DFT results

amorphous SiO2 with 4.1 OH per nm², etch step (*O)SiF3 + HF(g) → *OH + SiF4(g) (HF breaking the last Si-O back bond, with a neighbouring group of the surface as the proton's relay; once the site has reacted with 1 HF), at a site where one Si atom starts bonded to F at 1.56, F at 1.57, F at 1.57, O at 1.59 Å, 1.45 nm² cell; RPBE//r2SCAN+rVV10 (remark: not checked against measurements; one patch of a glass that a learned potential made; one site of one small amorphous model; the surface is metastable, as it has a lower form); ΔE_ads before reaction (negative if bound) -0.39 eV; reaction energy from the separated reactants to the separated products -0.26 eV; reaction energy from the separated reactants to the separated products, at the best site found -0.54 eV; ΔE_rxn (separated reactants → adsorbed products, before desorption) -0.17 eV